First-principles data

vanadium trialuminide (space group I4/mmm, tetragonal), D0₂₂, uniaxial tension along [001], other stresses relaxed
functional: DFT-r2SCAN
remark: run without spin, though a magnetic state lies lower at the highest stress; past the first instability in r2SCAN
ε<sub>trans</sub> (⊥ load, ⊥ [100]) at ε<sub>axial</sub> = +17.5%: -1.2 %
ε<sub>trans</sub> (⊥ load, ⊥ [100]) at ε<sub>axial</sub> = +20%: -1.3 %
ε<sub>trans</sub> (⊥ load, ⊥ [100]) at ε<sub>axial</sub> = +22.5%: -1.4 %
ε<sub>trans</sub> (⊥ load, ⊥ [100]) at ε<sub>axial</sub> = +25%: -1.5 %
ε<sub>trans</sub> (⊥ load, ⊥ [100]) at ε<sub>axial</sub> = +27.5%: -1.6 %
ε<sub>trans</sub> (⊥ load, ⊥ [100]) at ε<sub>axial</sub> = +30%: -1.7 %

PdSi (space group Pnma), MnP-type structure, axes b < a < c, in tension along [100], other stresses relaxed
functional: DFT-r2SCAN
ε<sub>trans</sub> (⊥ load, ⊥ [010]) at ε<sub>axial</sub> = +1%: 0.0 %
ε<sub>trans</sub> (⊥ load, ⊥ [010]) at ε<sub>axial</sub> = +2.5%: 0.0 %
ε<sub>trans</sub> (⊥ load, ⊥ [010]) at ε<sub>axial</sub> = +5%: 0.4 %
ε<sub>trans</sub> (⊥ load, ⊥ [010]) at ε<sub>axial</sub> = +7.5%: 0.4 %
ε<sub>trans</sub> (⊥ load, ⊥ [010]) at ε<sub>axial</sub> = +10%: 0.7 %
ε<sub>trans</sub> (⊥ load, ⊥ [010]) at ε<sub>axial</sub> = +12.5%: 0.6 %

VC (space group Fm-3m), in tension along [111], other stresses relaxed
functional: DFT-r2SCAN
remark: run without spin, though a magnetic state lies lower at the highest stress; past the first instability in r2SCAN
transverse strain along [1-10] at 25% tensile strain: -5.0 %
transverse strain along [1-10] at 27.5% tensile strain: -5.6 %
transverse strain along [1-10] at 30% tensile strain: -6.1 %
transverse strain along [1-10] at 32.5% tensile strain: -6.7 %
transverse strain along [1-10] at 35% tensile strain: -7.5 %
transverse strain along [1-10] at 37.5% tensile strain: -8.2 %

tungsten (space group Im-3m, cubic), ordered alloy with Sb on 1 of 16 W sites, W<sub>15</sub>Sb cell in Pm-3m, no net charge, uniaxial-stress tension in [100], other stress components zero
functional: DFT-r2SCAN
transverse strain along [010] at 15% tensile strain: -4.8 %
transverse strain along [010] at 17.5% tensile strain: -5.7 %

beryllium telluride (space group F-43m, cubic), under uniaxial tension along [110], all other stress components relaxed
functional: DFT-r2SCAN
ε<sub>trans</sub> (⊥ load, ⊥ [001]) at ε<sub>axial</sub> = +30%: -0.3 %
ε<sub>trans</sub> (⊥ load, ⊥ [001]) at ε<sub>axial</sub> = +32.5%: -0.3 %

nickel monoaluminide (space group Pm-3m, cubic), uniaxial tension along [100] superimposed on a constant hydrostatic tensile stress of 2 GPa, other stress components relaxed, stress and strain relative to the hydrostatic state
functional: DFT-r2SCAN
remark: past the first instability in r2SCAN
transverse strain along [010] at 40% tensile strain: -10.5 %
transverse strain along [010] at 42.5% tensile strain: -10.7 %
transverse strain along [010] at 45% tensile strain: -10.8 %
transverse strain along [010] at 47.5% tensile strain: -10.9 %
transverse strain along [010] at 50% tensile strain: -11.0 %
transverse strain along [010] at 52.5% tensile strain: -11.1 %

ruthenium metal (space group P6<sub>3</sub>/mmc, hexagonal), ordered alloy with Co on 1 of 16 Ru sites, neutral Ru<sub>15</sub>Co supercell, space group P-6m2, uniaxial tension along [0001], all other stress components relaxed
functional: DFT-r2SCAN
ε<sub>trans</sub> (⊥ load, ⊥ [2-1-10]) at ε<sub>axial</sub> = +1%: -0.2 %
ε<sub>trans</sub> (⊥ load, ⊥ [2-1-10]) at ε<sub>axial</sub> = +2.5%: -0.5 %
ε<sub>trans</sub> (⊥ load, ⊥ [2-1-10]) at ε<sub>axial</sub> = +5%: -0.9 %
ε<sub>trans</sub> (⊥ load, ⊥ [2-1-10]) at ε<sub>axial</sub> = +7.5%: -1.3 %
ε<sub>trans</sub> (⊥ load, ⊥ [2-1-10]) at ε<sub>axial</sub> = +8.8%: -1.5 %
ε<sub>trans</sub> (⊥ load, ⊥ [2-1-10]) at ε<sub>axial</sub> = +9.3%: -1.6 %

gallium(III) nitride (space group P6<sub>3</sub>mc, hexagonal), ordered alloy with Si on 1 of 8 Ga sites, B4 parent lattice, cell formula Ga<sub>7</sub>SiN<sub>8</sub>, cell symmetry P3m1, total charge 0, tensile axis [0001], uniaxial stress conditions
functional: DFT-r2SCAN
ε<sub>trans</sub> (⊥ load, ⊥ [2-1-10]) at ε<sub>axial</sub> = +1%: -0.2 %
ε<sub>trans</sub> (⊥ load, ⊥ [2-1-10]) at ε<sub>axial</sub> = +2.5%: -0.6 %
ε<sub>trans</sub> (⊥ load, ⊥ [2-1-10]) at ε<sub>axial</sub> = +5%: -1.1 %
ε<sub>trans</sub> (⊥ load, ⊥ [2-1-10]) at ε<sub>axial</sub> = +7.5%: -1.5 %
ε<sub>trans</sub> (⊥ load, ⊥ [2-1-10]) at ε<sub>axial</sub> = +10%: -1.8 %
ε<sub>trans</sub> (⊥ load, ⊥ [2-1-10]) at ε<sub>axial</sub> = +11.9%: -2.0 %

germanium monotelluride (space group R3m, rhombohedral), polar rhombohedral structure, uniaxial tension along [2-1-10], other stresses relaxed
functional: DFT-r2SCAN
remark: past the first instability in r2SCAN
ε<sub>trans</sub> (⊥ load, ⊥ [01-10]) at ε<sub>axial</sub> = +5%: -1.6 %
ε<sub>trans</sub> (⊥ load, ⊥ [01-10]) at ε<sub>axial</sub> = +7.5%: -1.9 %
ε<sub>trans</sub> (⊥ load, ⊥ [01-10]) at ε<sub>axial</sub> = +10%: -2.1 %
ε<sub>trans</sub> (⊥ load, ⊥ [01-10]) at ε<sub>axial</sub> = +12.5%: -2.0 %
ε<sub>trans</sub> (⊥ load, ⊥ [01-10]) at ε<sub>axial</sub> = +15%: -1.6 %
ε<sub>trans</sub> (⊥ load, ⊥ [01-10]) at ε<sub>axial</sub> = +17.5%: -0.7 %